First-principles data

Si dangling bond (backed by one Ge, one O and one Si) with added SH near the interface of HfO2/SiO2 on Si0.75Ge0.25(001) strained to Si, 0.6 Å below interface 1 on the Si0.75Ge0.25 side, top SiO2/Si0.75Ge0.25(001) interface by HSE06 (remark: one site in one model; shallow levels aren't counted; a lower structure may be missing) => stable charge across the gap of Si0.75Ge0.25 0.00 e
Si dangling bond (backed by two O and one Si) with added H near the interface of SiO2 on Si0.75Ge0.25(110) strained to Si, 1.4 Å deep in a-SiO2, measured from interface 1 by HSE06 (remark: one site in one model; shallow levels aren't counted; a lower structure may be missing) => stable charge across the gap of Si0.75Ge0.25 0.00 e